DFT results

Formula; Case; Functional; Remark; Thermochemical threshold energy at 0 K [eV]
gas-phase DEA channel CH2FCN + e⁻ → CH2FC⁻ (as loosely bound fragments) + N; parent molecule: fluoroacetonitrile; CCSD(T)//ωB97X-D3(BJ); not checked against measurements; 4.21
electron-induced heterolytic cleavage SOF4 → SOF3⁺ + F⁻ in the gas phase; -; r²SCAN-D4//ωB97X-D3(BJ); not checked against measurements; 9.14
the gas-phase dissociative ionization e⁻ + CHF2CF2CHF2 → CHF2CF2CHF + F⁺ + 2 e⁻; parent molecule: 1,1,2,2,3,3-hexafluoropropane; PBE0-D3(BJ)//ωB97X-D3(BJ); -; 22.27
gas-phase DEA channel RuI2(CO)3 + e⁻ → RuI2(CO)2⁻ + CO; -; B2GP-PLYP-D3(BJ)//ωB97X-D3(BJ); not checked against measurements; -1.79
electron-induced heterolytic cleavage InBr3 → InBr2⁺ + Br⁻ in the gas phase; -; r²SCAN-D4//ωB97X-D3(BJ); not checked against measurements; 7.72
gas-phase dissociative ionization e⁻ + IrCp(CO)(PF3) → Ir(CO)(PF3)⁺ + Cp + 2 e⁻; -; r²SCAN-D4//ωB97X-D3(BJ); not checked against measurements; 12.31
gas-phase dissociative ionization e⁻ + TiMeF2 → TiMeF + F⁺ + 2 e⁻; -; B2GP-PLYP-D3(BJ)//ωB97X-D3(BJ); not checked against measurements; 23.82
B⁺ + SH + 2e⁻ product channel in the electron ionization of gas-phase B(SH); -; PBE0-D3(BJ)//ωB97X-D3(BJ); not checked against measurements; 12.76
gas-phase dissociative electron attachment e⁻ + Hf(CH2Ph)Cl3 → HfCl3⁻ + CH2Ph; -; B2GP-PLYP-D3(BJ)//ωB97X-D3(BJ); "not checked against measurements; spin-contaminated"; 1.94
the gas-phase dissociative ionization e⁻ + ZnCl(O2CH) → Zn(O2CH)⁺ + Cl + 2 e⁻; -; CCSD(T)//ωB97X-D3(BJ); not checked against measurements; 12.70
gas-phase dissociative ionization e⁻ + SiCpF2 → SiCpF + F⁺ + 2 e⁻; -; PBE0-D3(BJ)//ωB97X-D3(BJ); not checked against measurements; 21.68
gas-phase dissociative electron attachment e⁻ + InH2(OSiMe3) → InH2⁻ + OSiMe3; -; B2GP-PLYP-D3(BJ)//ωB97X-D3(BJ); not checked against measurements; 2.92
gas-phase dissociative electron attachment e⁻ + RuMeF → RuF⁻ + CH3; -; ωB97M-V//ωB97X-D3(BJ); not checked against measurements; 1.21
gas-phase DEA reaction CH2ClI + e⁻ → CHClI + H⁻; -; ωB97M-V//ωB97X-D3(BJ); not checked against measurements; 3.31
gas-phase dissociative electron attachment e⁻ + HNEt2 → NEt2 + H⁻; parent molecule: diethylamine; r²SCAN-D4//ωB97X-D3(BJ); not checked against measurements; 3.02
gas-phase ion-pair process e⁻ + Nb(NH2)3 → Nb(NH2)2⁺ + NH2⁻ + e⁻; -; ωB97M-V//ωB97X-D3(BJ); not checked against measurements; 9.57